DFT results

bixbyite In2O3 in Ia-3, N on O's site, charge 0, spin 1/2, about C1 symmetry, nucleus: In with 5 O at 2.14 to 2.27 Å and 1 N at 2.18 Å, 2.18 Å from the atom with the most spin by HSE06 -> quadrupolar coupling constant CQ of ¹¹⁵In -88.5 MHz, asymmetry of the EFG tensor 0.55, N↑ − N↓ in the atom's Voronoi cell -0.006 electrons, l = 0 projected spin population in the atom's PAW sphere -0.006 electrons, integrated p spin density inside the atomic PAW sphere -0.006 electrons, d-orbital spin population in the atom's PAW sphere 0.001 electrons
InGaZnO4 in P2/m, oxygen–zinc divacancy (V_{O}–V_{Zn}), Ga and Zn ordered in rows, charge +1, spin 1/2, on the O site with 2 Ga and 2 Zn at a mean 1.99 Å, about C1 symmetry, nucleus: In with 6 O at 2.13 to 2.23 Å, 2.22 Å from the atom with the most spin by PBEsol on HSE06 geometries -> quadrupolar coupling constant CQ of ¹¹⁵In 191 MHz, N↑ − N↓ in the atom's Voronoi cell -0.004 electrons